DFT results

crystal  space group  method  depth of the self-trapped hole's level [eV]  hole self-trapping energy [eV]
CeTh2O6  Immm  r²SCAN  0.94  0.222
delafossite LaCuO2  R-3m  r²SCAN  1.02  0.42
GeSeS  P21/c  r2SCAN+rVV10  0.82  0.21
Mg5TeSe4  I-4m2  r²SCAN  0.69  0.17